[scalar-relativistic r2SCAN] Os–Tl pair (neutral atoms, isolated), lowest electronic state found, classical scattering by the repulsive part of the potential, Os striking Tl at rest, by laboratory energy (remark: not checked against measurements): Sn(E = 193 eV) = 572 eV Å², Sn(E = 579 eV) = 1130 eV Å², Sn(E = 1931 eV) = 2230 eV Å², Sn(E = 5792 eV) = 3910 eV Å²